DFT results

[LAK] Ge3 Sc4 (space group I-43d), Si substitutional on Ge (Si_Ge), 1 in 12 (remark: doubtful: the average over energy may be far from the value at the Fermi level itself, and can even change the other way): D(E) averaged from about 0.4 eV below to about 0.4 eV above E_F = 0.452 states/eV per atom
[SevenNet-0 (machine-learned potential)] Co4 Ge6 Sr1 (space group I-42m), (001) surface, 8.5 Å film: surface energy = 0.7 J/m^2
[PBEsol] Ag1 Rh2 Zr2 (space group P4/mbm) (remark: without LO-TO splitting): highest optical phonon frequency at Γ = 233 cm-1
[PBEsol] Fe5 Hf6 Ni1 (space group Immm), (001) surface, 6.6 Å film (remark: doubtful): total magnetic moment per atom = 0.2 μB/atom
[vdW-DF3-opt2] Ga6 Pt1 Sr1 (space group P4/mmm): D(E) averaged from about 0.4 eV below to about 0.4 eV above E_F = 0.306 states/eV per atom
[r²SCAN] Cr1 In1 O2 (space group R-3m), Ni substitutional on Cr (Ni_Cr), 1 in 7: cell length a = 2.998 Å, lattice parameter c = 19.42 Å, mean dopant–neighbour distance over the 6 closest atoms = 2.058 Å, relative change in volume per atom = -0.488 %
[r²SCAN] C3 Hf4 Sb1 (space group P63/mmc), neutral interstitial H atom (H_i), 48-atom cell: largest displacement of a host atom = 0.157 Å
[PBEsol] C1 F1 K1 Mn1 O3 (space group P-6c2), neutral K monovacancy (V_K), 42-atom cell (remark: not the ground state): total spin magnetic moment of the cell = 29 Bohr magnetons, highest spin magnetic moment among all atomic sites = 4.080 Bohr magnetons
[PBEsol] SrNi2Ga2 (space group Fddd): enthalpy of formation = -0.4 eV/atom
[PBEsol] Co2 Pt1 (space group I41/amd), (001) surface, 21.9 Å film: mean nearest-neighbour distance = 2.510 Å, slab thickness between the outermost nuclei = 20.00 Å, minimum distance between any two atoms = 2.424 Å
[HSE06] Ba4 O3 (space group R-3m): D(E) averaged from about 0.4 eV below to about 0.4 eV above E_F = 0.328 states/eV per atom
[PBEsol] Ta2 Te3 (space group P21/m): D(E) averaged from about 0.4 eV below to about 0.4 eV above E_F = 0.405 states/eV per atom
[LDA] I5 In2 Tl3 (space group C2/m) (remark: doubtful: it includes the strain energy of another functional's geometry): enthalpy of formation = -0.7 eV/atom
[r²SCAN] EuGe2-type barium silicide, Na substitutional on Ba (Na_Ba), 11.1% Na: D(E) averaged from about 0.4 eV below to about 0.4 eV above E_F = 0.275 states/eV per atom
[BEEF-vdW] Br1 Cl2 Cs2 I1 Pb1 (space group Fmm2): atomic volume = 46 Å3/atom
[SCAN+rVV10] As5 Ga3 In4 P2 (space group R3m), neutral As monovacancy (V_As) (site 4 of 5), 42-atom cell, from the pure elements (remark: doubtful: it includes the strain energy of another functional's geometry): formation energy = 2.3 eV
[r2SCAN+rVV10] Nb1 S4 Te2 W2 (space group Cm): D(E) averaged from about 0.2 eV below to about 0.2 eV above E_F = 0.348 states/eV per atom
[PBEsol] cubic Laves phase NbCr2, Ag substitutional on Nb (Ag_Nb), 1 in 8: D(E) averaged from about 0.4 eV below to about 0.4 eV above E_F = 0.960 states/eV per atom
[LDA] Bi1 Te3 Y4 (space group Cmmm): D(E) averaged from about 0.4 eV below to about 0.4 eV above E_F = 0.474 states/eV per atom
[rSCAN] Br2 Cl2 Cs2 I2 Sn1 (space group Fmmm) (remark: doubtful): hole effective mass (harmonic mean over directions) = 1.074 m0
[r2SCAN+SOC] Cu10 Sr1 Zr1 (space group Pmmm): D(E) averaged from about 0.4 eV below to about 0.4 eV above E_F = 0.521 states/eV per atom
[optPBE-vdW] Br4 Fe1 Li2 (space group Cmmm), neutral Br monovacancy (V_Br) (4-fold site), 28-atom cell: total spin magnetic moment of the cell = 15 Bohr magnetons, highest spin magnetic moment among all atomic sites = 3.353 Bohr magnetons
[r2SCAN+SOC] Sn1 Te3 (space group P4/nmm), (100) surface, 11.0 Å film (remark: doubtful): D(E) averaged from about 0.2 eV below to about 0.2 eV above E_F = 0.325 states/eV per atom
[PBEsol] ordered In0.625Ga0.375P0.5As0.5 (space group Cm) (remark: doubtful: the gap is so narrow that the bands may be inverted): electron band mass = 0.03 m0
[PBEsol] In2 Ni1 Pd9 (space group P4/mmm): cell length a = 3.936 Å, lattice parameter c = 11.58 Å
[HSE12] Ba2 O8 Sn3 (space group C2/m), (110) surface, 11.4 Å film: computed band-gap energy = 4.1 eV
[r²SCAN] Ba1 S2 Zn1 (space group P42/m): elastic stiffness c44 = 18.18 GPa, Poisson's ratio (Voigt–Reuss–Hill average) = 0.286, polycrystalline P-wave velocity = 3.804 km/s, aggregate shear-wave velocity V_S = 2.081 km/s, Debye characteristic temperature from elastic data = 217.4 K
[optB88-vdW] Li4SrAs2 (space group R-3m), S substituting for As, 1 in 14 (remark: doubtful): total spin magnetic moment of the cell = 0.249 Bohr magnetons, highest spin magnetic moment among all atomic sites = 0.005 Bohr magnetons
[PBEsol] Ag9 Cu1 (space group P4/mmm), (110) surface, 6.1 Å film: surface energy = 1.2 J/m^2
[EAM (force field)] Ni7 Pt3 (space group Pmm2): minimum optical phonon frequency ω_min at the Γ point (imaginary modes negative) = 41.92 cm-1
[optB88-vdW] Al3 Ge1 V12 (space group Pmmm), Ga substitutional on Al (Ga_Al) (site 2 of 2), 1 in 6: D(E) averaged from about 0.4 eV below to about 0.4 eV above E_F = 1.363 states/eV per atom
[r²SCAN] Ag1 In1 Te3 Zn1 (space group Cm), (010) surface, 4.5 Å film: E_vac − E_CBM = 3.6 eV